r2SCAN with semicore states gives an O atom (bonded to 4 Zn at 1.98 to 2.00 Å) in amorphous mixed oxide of indium, gallium and zinc in the atomic proportions 1:1:4 (defect-free, melt-quenched sample 4) (remark: such values missed their lab check; a learned potential made the glass; the sign means little, as η is near 1) a ¹⁷O QCC (C_Q) of 1.76 MHz. LAK on r2SCAN geometries predicts that an O atom (bonded to 2 In, 1 Ga and 1 Zn; 3.74 Å from the defect) at an O vacancy (charge +2; the missing O was bonded to 1 In, 1 Ga and 1 Zn; nearest metals In at 2.1 Å, Ga at 2.3 Å, Zn at 2.4 Å, In at 3.0 Å and In at 3.4 Å) in InGaZnO₄ with an amorphous structure (remark: such values missed their lab check; a learned potential made the glass) has a ¹⁷O QCC (C_Q) of -2.17 MHz.